zinc-blende TaN [F-43m] by DFT-LDA -> DOS near E_F (about ±0.2 eV) 0.640 states/eV per atom, mean Fermi velocity ⟨v_F⟩ 4.105 10⁵ m/s, total energy with respect to the WC structure type 570.3 meV atom⁻¹
Y4Co3Zn [Pmm2], +1% biaxial strain in the (010) plane by WC -> DOS near E_F (about ±0.2 eV) 1.028 states/eV per atom, near-E_F spin polarization -23.78 %, highest spin moment of any atom 0.705 Bohr magnetons
In2O [R-3m] by rev-vdW-DF2 (remark: doubtful: it relaxed to a cell whose proportions differ from the given one's by over 8%) -> DOS near E_F (about ±0.2 eV) 0.176 states/eV per atom
B2 rhodium aluminide [Pm-3m] by AM05 -> DOS near E_F (about ±0.2 eV) 0.298 states/eV per atom, mean Fermi velocity ⟨v_F⟩ 5.371 10⁵ m/s
δ-Al3Ni2, +2.25% shear strain between [1-100] and [0001] by rSCAN -> DOS near E_F (about ±0.2 eV) 0.241 states/eV per atom
LaCu5 [F-43m] by vdW-DF-C09 -> DOS near E_F (about ±0.2 eV) 0.444 states/eV per atom, VRH shear modulus G 42.37 GPa, Young's modulus (Voigt–Reuss–Hill average) 114.3 GPa, stiffness matrix element C11 184.2 GPa, stiffness matrix element C12 97.51 GPa, stiffness matrix element C44 41.74 GPa
RuNiCu [Imm2], at 5 GPa by WC -> DOS near E_F (about ±0.2 eV) 1.478 states/eV per atom, mean Fermi velocity ⟨v_F⟩ 2.089 10⁵ m/s
CrMoFe2As4 [Pm] by vdW-DF2 -> DOS near E_F (about ±0.2 eV) 0.716 states/eV per atom, near-E_F spin polarization -44.12 %, highest spin moment of any atom 2.149 Bohr magnetons
MoZr2Se3Te3 [P3m1] by rev-vdW-DF2 -> DOS near E_F (about ±0.2 eV) 0.324 states/eV per atom
NbVN2 [Pmm2], +1% uniaxial strain along [010] by r2SCAN meta-GGA -> DOS near E_F (about ±0.2 eV) 0.108 states/eV per atom, total energy per atom referenced to zero strain 1.556 meV atom⁻¹, applied uniaxial stress (σ > 0 for tension) 5.361 GPa
BaCuZn2 [Cmcm], -0.75% uniaxial strain along [100] by TM -> DOS near E_F (about ±0.2 eV) 0.493 states/eV per atom
InB4P2As3 [Imm2] by DFT (PBEsol) -> DOS near E_F (about ±0.2 eV) 0.140 states/eV per atom
Ta2TiSi2C5 [P3m1], at 15 GPa by OFR2 -> DOS near E_F (about ±0.2 eV) 0.361 states/eV per atom
NiAs-type TiTe [P63/mmc], at 3 GPa by r2SCAN meta-GGA -> DOS near E_F (about ±0.2 eV) 0.671 states/eV per atom, mean Fermi velocity ⟨v_F⟩ 2.156 10⁵ m/s
Ga4NP2As [P3m1], on the lattice of Al4NP2As by HSE06 hybrid DFT -> DOS near E_F (about ±0.2 eV) 0.026 states/eV per atom
Pt5Cu [P-62m], +1.8% shear strain between [0001] and [1-100] by HSE06 hybrid DFT -> DOS near E_F (about ±0.2 eV) 1.192 states/eV per atom, total energy per atom referenced to zero strain 0.516 meV atom⁻¹, σ_shear 0.566 GPa